DFT results

Calculations on a (010)-oriented surface of orthorhombic Cd2Hg3S3Se2 [Imm2] (film thickness 8.5 Å) with HISS yield an electron affinity of 4.38 eV.
Calculations on tetragonal Ca4In2O [I41/amd] with optB88-vdW yield a density of states within about 0.4 eV of the Fermi level of 0.321 states/eV per atom.
Calculations on the (11-20) surface of Al5PAsSb3 [R3m] (6.3 Å film) with LDA (remark: doubtful: the gap is so narrow that the bands may be crossed or inverted) yield a calculated band gap of 0.13 eV.
Calculations on the I_S defect (site 4 of 7) in trigonal S7TaTeW3 [P3m1] (site fraction 1/28) with MS0 yield a density of states within about 0.4 eV of the Fermi level of 0.279 states/eV per atom.
Calculations on the W_Ti defect in tetragonal magnesium orthotitanate (site fraction 1/4) with HSE06 yield a calculated widest gap near the Fermi level of 3.262 eV, a calculated gap between filled and empty levels of 1.544 eV, a net spin moment of the cell of 2 μB and a largest spin moment on one atom of 1.359 μB.
Calculations on a (11-20)-oriented surface of trigonal GeS2Sc3 [P-3m1] (film thickness 5.6 Å) with r2SCAN+SOC yield a density of states within about 0.2 eV of the Fermi level of 0.628 states/eV per atom.
With PBEsol, we obtain for rhombohedral GaIn2Sr4 [R-3m] a bulk modulus of 25 GPa.
Calculations on the neutral v_P defect (site 5 of 6) in monoclinic As2Ga3In5P6 [Pm] (periodic cell with 32 atoms) with MS0 (remark: doubtful) yield a net spin moment of the cell of 0.333 μB and a largest spin moment on one atom of 0.045 μB.
With r2SCAN+rVV10, we obtain for hexagonal rubidium manganese bromide [P63/mmc] (remark: not the ground state) a largest spin moment on one atom of 4.578 μB. In experiments on it, the ordered moment is 3.6 μB (CsNiCl3 type, for Mn, extrapolated to 0 K, neutron diffraction).
With HSE06, we obtain for a (110)-oriented surface of monoclinic In2Zn4Zr3 [C2/m] (film thickness 7.9 Å) a calculated band gap of 0.00 eV.
Calculations on a (110)-oriented surface of cubic HfIr2Mn [Fm-3m] (film thickness 4.4 Å) with HSE06 yield a net moment of 1.19 μB/atom.
Calculations on the neutral v_F defect in pyrite-type ferrous fluoride (periodic cell with 24 atoms) with PBEsol yield a calculated widest gap near the Fermi level of 0.614 eV and a calculated gap between filled and empty levels of 0.000 eV.
With r²SCAN, we obtain for the neutral v_Zn defect (site 1 of 2) in rhombohedral AlBaZn2 [R3m] (pure-element reservoirs, 32-atom supercell) a defect formation energy of 0.83 eV.
Calculations on WRh3 [P63/mmc] with PET-OMAD-S (machine-learned potential) yield an energy of formation of -0.31 eV/atom.
With SCAN, we obtain for the (010) surface of Ge5Si [P21/m] (6.0 Å film, hydrogen-capped) an electron affinity of 3.16 eV.
Calculations on a (110)-oriented surface of cubic BiLaNi [F-43m] (film thickness 4.7 Å) with rMS-RPBEl yield an electron affinity of 2.31 eV.
With optPBE-vdW, we obtain for the Ni_Zn defect in tetragonal Ge2LaPdZn [I-4m2] (site fraction 1/5) a substitution energy of -0.24 eV.
With r2SCAN+rVV10, we obtain for the (100) surface of Y2ZnSn [P21/m] (11.2 Å film) a surface energy of 1.39 J/m2.
With HSE06, we obtain for the Hf_Ni defect in B2 nickel monoaluminide (site fraction 1/16) a substitution energy of 3.23 eV.
With N12, we obtain for the (100) surface of Pt4Cu5Ge [P-1] (8.5 Å film) a work function of 4.57 eV.
Calculations on monoclinic AsS6SbSc2 [Pm] with rVV10 yield a volume of 23.0 Å³/atom.
With PBEsol+D3(BJ), we obtain for the neutral Ca_i defect in trigonal BrCa2H3 [P-3m1] (pure-element reservoirs, 54-atom supercell) (remark: doubtful: it includes the strain energy of another functional's geometry) a defect formation energy of 3.65 eV.
With TASK, we obtain for the neutral v_Mn defect (next to 4 Br and 2 S) in monoclinic BiBrMnS2 [C2/m] (periodic cell with 30 atoms) (remark: not the ground state) a calculated widest gap near the Fermi level of 1.862 eV and a calculated gap between filled and empty levels of 0.000 eV.
Calculations on the neutral v_Ba defect (6-fold site) in hexagonal Ag2Ba4Mg [P63/mmc] (periodic cell with 42 atoms) with r²SCAN yield a mean outward shift of the defect site's first shell of neighbours of 0.666 Å and a largest shift of a host atom of 0.692 Å.